The ligand transfer O* + MoF6 → O-MoF5* + F*, which hands F to a top Y atom (originally bonded to 5 O) on bare bixbyite Y2O3(111) (1.94 nm² cell) was studied in r2SCAN+rVV10, where its r(F-Y) at the TS, bond formed equals 2.28 Å, its r(Mo-O) at the TS, bond formed equals 1.73 Å, its molybdenum-fluorine distance in the transition-state geometry, for the bond that breaks equals 2.74 Å and its ν_imag of the transition state (lower bound) equals 91 cm⁻¹.